{"compound": "GaAl2As3", "space_group": "I-4m2", "system": "under biaxial strain of +2% in the (001) plane, other dimensions fixed", "method": "GGA-PBE", "remark": "doubtful", "static permittivity": 14}
{"compound": "ordered Sn0.75Si0.25O2", "space_group": "C2/m", "system": "same cell size and shape as Ge3SiO8", "method": "GGA-PBE", "static permittivity": 12}